Task: estimate the r2SCAN meta-GGA result for Bi₄Ga₂MgSrBa in Cm.
Answer: mean first-shell distance at the Bi site 2.913 Å

Q: What does DFT (PBEsol) give for Bi₃In₄PS₄ in Cm?
A: The mean first-shell distance at the Bi site is 3.012 Å.